First-principles data

formula  space group  functional  result
CaPtCu4  P-6m2  r2SCAN  mass per unit volume 8.82 g/cc; ΔE vs. competing phases 25 meV per atom; atomisation energy per atom 4.21 eV/atom; DOS at the Fermi level 0.28 per eV per atom
(1 1 0) KGaTe2 surface  I4/mcm  r2SCAN  surface formation energy 0.20 J/m^2